First-principles data

According to PBEsol on HSE06 geometries, Mo on Si's site in diamond cubic Si (Fd-3m) (charge -1, spin 1/2, about D2d symmetry, nucleus: Mo with 4 Si at 2.41 Å, part of the defect and with the most spin) (remark: not checked against measurements) has a quadrupole coupling eQVzz/h of ⁹⁵Mo of -2.66 MHz.